{"compound": "low-density amorphous structure of InGaZnO4 at 4.75 grams per cubic centimetre", "system": "O atom (bonded to 2 In, 1 Ga and 1 Zn at 1.89 to 2.40 Å), quenched, defect-free, sample ID 1", "method": "HSE06 on r2SCAN geometries", "remark": "such values missed their lab check; a learned potential made the glass", "quadrupole coupling C_Q of ¹⁷O [MHz]": -3.07}